First-principles data

Compound, Space group, Functional, Mean distance between the aluminum site and the 6 closest atoms [angstrom]
ordered AlTa0.5Nb0.5O4, C2/m, DFT-PBE, 1.953
GaSc5AlN7, Cm, DFT-PBEsol, 2.127
AlCu2ScO4, P2/m, DFT-PBE, 1.961
AlSc2N3, C2/m, DFT-PBEsol, 2.124
Ga2Al2SiO8, C2/m, DFT-PBE, 1.934
NbBiAlLiO6, Pm, DFT-PBEsol, 1.938
AlSc2YN4, C2/m, DFT-PBEsol, 2.189
Al2GeSiO7, Cm, DFT-PBE, 2.070
Ta2LuAlO8, P2, DFT-PBE, 1.982
AlScLa2O6, P21/c, DFT-PBEsol, 1.919
Al3As2Sb, P2/m, DFT-r2SCAN, 2.718
InSc4AlN6, C2/m, DFT-PBEsol, 2.138